V_O near the a-Al2O3/a-In3GaZn2O8 interface, 0.4 Å into the amorphous In3GaZn2O8 from interface 1, total charge 0, reaction: the O vacancy + H2 → 2 H on its cations
functional: HISS + transition-state theory with a kT/h prefactor
remark: one path at one site in one model; not checked against measurements
log10 of the zero-point-corrected forward rate per second (at 125 °C): 2.1
log10 of the zero-point-corrected forward rate per second (at 400 °C): 6.7
log10 of the zero-point-corrected reverse rate per second (at 125 °C): -6.8
log10 of the zero-point-corrected reverse rate per second (at 400 °C): 1.5

gaseous RhCp(CO)⁺, doublet, cation of: carbonyl(cyclopentadienyl)rhodium
functional: ωB97X-D3(BJ)
Hirshfeld charge on the Rh atom: 0.48 e
Hirshfeld charge on the cyclopentadienyl ligand: 0.39 e
Hirshfeld charge on the carbonyl ligand: 0.13 e
Hirshfeld spin population on the Rh atom: 0.66
Hirshfeld spin population on the cyclopentadienyl ligand: 0.29
Hirshfeld spin population on the carbonyl ligand: 0.06

clean Rh(111), reaction SiH3* → SiH2* + H* (further dissociation; following SiH4 → SiH3* + H*; the grafted Si is bonded to three Rh of the surface), surface cell area 0.99 nm²
functional: r²SCAN+rVV10
remark: not checked against measurements; a higher saddle may lie on the way; a ligand had already left the adsorbed group, unlike in the equation; r2SCAN+rVV10's magnetism here may be an artefact; the starting fragment isn't quite the equation's
activation barrier: 0.44 eV
reverse barrier: 0.25 eV

C (P63/mmc), graphitic structure
functional: r²SCAN+rVV10
lattice constant a: 2.455 Å
lattice constant c: 6.667 Å

the gas-phase ion-pair formation e⁻ + C6F14 → n-C3F7⁺ + n-C3F7⁻ + e⁻, parent molecule: perfluorohexane
functional: PBE0-D3(BJ)//ωB97X-D3(BJ)
remark: not checked against measurements
thermochemical threshold energy at 0 K: 10.73 eV

low quartz (SiO2), P-for-Si substitution adjacent to a Ge-for-Si substitution, charge 0, spin 1/2, about C1 symmetry, nucleus: O with 1 Si at 1.60 Å and 1 Ge at 1.78 Å, 1.78 Å from the atom with the most spin, the lower in isotropic coupling's size of 2 such
functional: hybrid DFT (HSE06)
remark: this charge is never the stable one
principal ¹⁷O hyperfine value (smallest in size): -59.1 MHz
principal ¹⁷O hyperfine value (middle in size): -59.2 MHz
principal ¹⁷O hyperfine value (largest in size): -81.8 MHz
core-polarization part of the isotropic ¹⁷O hyperfine coupling: 4.61 MHz

the reaction N2H4* → 2 NH2* on Ir(111) precovered with 1.2 (MeCp) per nm², 1.61 nm² cell
functional: rev-vdW-DF2
remark: not checked against measurements
reaction energy (each species adsorbed separately): -1.10 eV

InGaZnO4 (amorphous, low density, 5.24 g/cm³), Zn atom (neighbours O at 1.89, 1.97, 1.97 and 2.05 Å; nearest metal Zn at 2.77 Å), defect-free quenched configuration #1
functional: LAK ΔSCF on r²SCAN geometries
remark: not checked against measurements; a learned potential made the glass
core-level Zn 2p binding-energy shift (relative to its element's mean in the defect-free film): 0.12 eV

HfO2 (Pca21), Ca on Hf's site
functional: hybrid DFT (HSE06)
distance from the Ca atom to its nearest neighbour, O (charge 0): 2.12 Å
displacement of the Ca atom from the lattice site (charge 0): 0.24 Å
distance from the Ca atom to its nearest neighbour, O (charge -2): 2.18 Å
displacement of the Ca atom from the lattice site (charge -2): 0.06 Å

an O vacancy near the interface of amorphous SiO2 on amorphous InGaZnO4, 0.8 Å into the amorphous InGaZnO4 from interface 1, total charge 0, reaction: among the atoms of the O vacancy + H2, a step that breaks Ga-H, In-O, In-O, In-Si and O-H and forms Ga-H, In-O, In-O and Si-H
functional: DFT (r2SCAN)
remark: one path at one site in one model; a more direct path may be much lower; not checked against measurements
energy of the transition state relative to the neutral site alone and H2 in the gas: 0.90 eV

single gas-phase pair of neutral Ga and Ta atoms, lowest state identified, spin-unrestricted SCF
functional: scalar-relativistic r²SCAN
expectation value of S² (0.35 Å apart): 2.01
expectation value of S² (0.4 Å apart): 0.00
expectation value of S² (0.45 Å apart): 0.00
expectation value of S² (0.5 Å apart): 0.00
expectation value of S² (0.6 Å apart): 2.01
expectation value of S² (0.7 Å apart): 2.01

V_O in a-In-Ga-Zn-O (In:Ga:Zn = 3:1:1), Fermi level at the conduction band edge, relative to ½O2
functional: DD-PBE0
remark: a learned potential made the glass; not checked against measurements; some of its traps are shallow in r2SCAN, and may ionise in a larger cell
standard deviation over sites of the formation energy (charge 0): 0.43 eV

gaseous Zr(NMe2)2(OH)2, name: bis(dimethylamido)dihydroxozirconium
functional: r²SCAN-D4//ωB97X-D3(BJ)
remark: not checked against measurements
vertical ionization energy: 7.27 eV
adiabatic ionization energy: 6.68 eV

Ta (Im-3m, no. 229), Na at a substitutional site
functional: PBEsol on r²SCAN geometries
remark: not checked against measurements
solution energy (against bulk Na): 3.52 eV

an O vacancy in amorphous In-Zn oxide (In:Zn = 1:3), 153-atom sample no. 5, Fermi level at the conduction band minimum, against ½O2
functional: DFT (r2SCAN)
remark: a learned potential made the glass; not checked against measurements
lowest formation energy plus long-range migration barrier (charge +2): 2.84 eV

an isolated pair of neutral Mn and Xe atoms, lowest electronic state found, positive if the Xe end is positive
functional: scalar-relativistic r²SCAN
dipole moment (0.7 Å apart): -1.50 D
dipole moment (0.8 Å apart): 0.47 D
dipole moment (0.9 Å apart): 0.61 D
dipole moment (1 Å apart): 0.66 D
dipole moment (1.1 Å apart): 0.69 D
dipole moment (1.2 Å apart): 0.05 D

aqueous oxidation of the Si-Si bond of Si(OSiH3)(SiH3)(OH)-SiH3 (a cluster model of silicon with oxygen) by peracetic acid, stepwise oxidative pathway, 1 M etchant, 3 added explicit waters
functional: ωB97M-V/SMD//B3LYP-D4
remark: this method missed its lab check
electronic energy of the reactant complex relative to the separated reactants: -45.2 kJ/mol
electronic energy of the first transition state relative to the separated reactants (Si-O forms and 3 H transfers): 13.3 kJ/mol
electronic energy of the intermediate relative to the separated reactants (adduct): -16.3 kJ/mol
electronic energy of the second transition state relative to the separated reactants (Si-O forms, Si-Si breaks, O-O breaks and 2 H transfers): 23.9 kJ/mol
electronic energy of the product complex relative to the separated reactants: -605.2 kJ/mol

Mn on W's site in free-standing monolayer 2H-WS2
functional: hybrid DFT (HSE06)
remark: may be a broken-symmetry spin state; such sites, shapes and spins missed their lab check
net spin moment (charge +1): 0.0 μB
net spin moment (charge 0): 1 μB
net spin moment (charge -1): 2 μB

α-Al2O3 (R-3c, no. 167), Hf-for-Al substitution, defect charge of -1
functional: DFT (r2SCAN)
Bader charge of Al (mean over 3 atoms 4.9 Å from the defect's centre): 2.51 e
Bader charge of O (mean over 3 atoms 5.2 Å from the defect's centre): -1.65 e

amorphous In-Ga-Zn oxide (In:Ga:Zn = 4:1:1), O atom (bonded to 2 In and 1 Ga; to 3 In and 1 Ga without the defect; 3.61 Å from the defect) at interstitial H (charge +1; as a hydroxyl; nearest metals In at 2.6 Å, Zn at 2.6 Å, In at 2.7 Å, In at 2.8 Å and Ga at 3.2 Å)
functional: LAK on r²SCAN geometries
remark: such values missed their lab check; a learned potential made the glass
quadrupole coupling C_Q of ¹⁷O: -3.08 MHz

Zr–O bond cleavage by F⁻ in the zirconium silicate cluster model Zr(OH)3-OSi(OH)3 in aqueous solution, plus 3 explicit H2O, etchant conc. 1 M, route beginning with attachment of the incoming group to the metal
functional: ωB97M-V/SMD//B3LYP-D4
remark: this method missed its lab check; includes the metal's uptake of water; the metal may hold too few waters; forms with a further bridge, which can be much lower, were left out
electronic energy of the product complex relative to the separated reactants: -115.6 kJ/mol

GaAs (F-43m, no. 216), under [211] uniaxial tensile stress
functional: RPBE
remark: not checked against measurements
engineering tensile strain at the peak stress: 16.3 %

Cl-decorated Σ9 [1-10] (221) symmetrical tilt GB in CsCl-type NiAl (Cl on Ni sites), solute coverage 1.35 atoms/nm²
functional: DFT (PBEsol)
remark: not checked against measurements; a lower structure may exist
segregation energy from the same sort of site in bulk NiAl (negative if bound) (most stable site): -0.90 eV

silicon (100) surface (2×1) whose dimers each carry one hydrogen atom and one OH group, with all the groups on the same side of the row, C atom (in C5H2F6O2; bonded to O and 2 C, and to Si of the surface) of reacted hexafluoroacetylacetone (enol) (inserted into a surface Si-Si bond), surface coverage 0.85 nm⁻²
functional: PBEsol ΔSCF on r²SCAN+rVV10 geometries
remark: its lab check passed, but had no case like this; other products may be lower
core-level C 1s binding energy (from the vacuum level of the adsorbate-free surface, calibrated to one measured line): 291.27 eV